First-principles data

Crystal; Space group; Case; Functional; Remark; Result
Cr2PdTe6; No. 162; -; PBEsol+DMFT; -; computed band gap 0.00 eV
SrCa5S6; C2/m; (010) surface, 6.0 Å film; rev-vdW-DF2; -; computed band gap 1.21 eV
Ta3V4Sn; No. 123; neutral tantalum monovacancy (site 3 of 3), simulation box of 32 atoms; DFT (PBEsol); -; density of states within about 0.4 eV of the Fermi level 1.203 states/eV per atom
Fe2Co3; No. 166; -; PBEsol+DMFT; not the ground state; "largest lasting moment of a d shell in the paramagnet 1.039 μB; largest instantaneous moment of a d shell 2.082 μB; mass enhancement of the quasiparticles 2.133"